binary-encounter-Bethe (BEB) theory on G0W0 levels//ωB97X-D3(BJ) gives gaseous TiCl3(NMe2) (name: trichloro(dimethylamido)titanium) (remark: not checked against measurements) a rate coefficient for ionization by electron impact (Maxwell–Boltzmann distribution, k_BT_e = 2 eV) of 4.2e-16 m³/s, a rate coefficient for ionization by electron impact (Maxwell–Boltzmann distribution, k_BT_e = 3 eV) of 4e-15 m³/s, a rate coefficient for ionization by electron impact (Maxwell–Boltzmann distribution, k_BT_e = 5 eV) of 2.8e-14 m³/s and a rate coefficient for ionization by electron impact (Maxwell–Boltzmann distribution, k_BT_e = 10 eV) of 1.5e-13 m³/s.